{"formula": "LaGa2Al3", "sg": "C2/m", "xc": "DFT (r2SCAN)", "elastic constant (C11) [GPa]": 105, "elastic constant (C12) [GPa]": 68.6, "elastic constant (C13) [GPa]": 38.9, "elastic constant (C22) [GPa]": 108, "elastic constant (C23) [GPa]": 47.7, "elastic constant (C33) [GPa]": 151}
{"formula": "Zn3Pt2Ni", "sg": "P-3m1, #164", "xc": "DFT (r2SCAN)", "electrons per atom (filled shells, Ni 3d)": 9.0, "band centre from the Fermi level (filled shells, Ni 3d) [eV]": -1.72, "electrons per atom (filled shells, Pt 5d)": 9.3, "band centre from the Fermi level (filled shells, Pt 5d) [eV]": -3.75, "electrons per atom (filled shells, Zn 3d)": 10, "band centre from the Fermi level (filled shells, Zn 3d) [eV]": -7.56}
{"formula": "PaInMg2O6", "sg": "R3, #146", "xc": "DFT (r2SCAN)", "energy of formation [eV per atom]": -2.9}
{"formula": "In2BiTlI6", "sg": "R3, #146", "xc": "r2SCAN+rVV10", "mean Bader charge (Tl) [e]": 0.60, "mean Bader charge (Bi) [e]": 1.20, "mean Bader charge (In) [e]": 0.66, "mean Bader charge (I) [e]": -0.52}